Computed values

HSE run on Sn2Ge3SeTe4 in Cm, (010) face, 6.3 Å film (remark: doubtful: the k-mesh, or the interpolation on it, may be too coarse) finished: computed minimum direct band gap = 0.746 eV
HSE run on WMoTeS3, sheet (remark: doubtful) finished: E_vac − E_VBM = 5.33 eV
GGA-PBEsol run on indium monobismuthide in P4/nmm, (001) face, 14.7 Å film finished: average nearest-neighbor distance ⟨d_NN⟩ = 3.069 Å, separation of the film's two opposite outermost atomic planes = 13.41 Å, separation of the closest pair of atoms = 3.035 Å
r²SCAN+rVV10 run on MoW2S4Se2 in Cm, nanosheet, 2 layers (remark: doubtful) finished: CBM depth below vacuum = 4.57 eV
r²SCAN run on CsTlClI in P4mm (remark: doubtful) finished: directionally averaged hole effective mass (harmonic mean) = 0.495 m_e
LAK run on alpha-germanium(II) telluride, (11-20) face, 6.3 Å film finished: CBM depth below vacuum = 4.20 eV; vs measured: GeTe (R3m): electron affinity = 4.2 eV (2e+20 carriers per cm³, from Al-Al2O3-GeTe junction, tunnelling)
GGA-PBEsol run on A15 PtMo3 finished: heat of formation = -0.14 eV/atom
GGA-PBE run on TaZrC2 in R-3m, tungsten-on-tantalum substitution, 6.25% W (remark: doubtful) finished: N(E) within ~0.4 eV of E_F = 0.299 states/eV per atom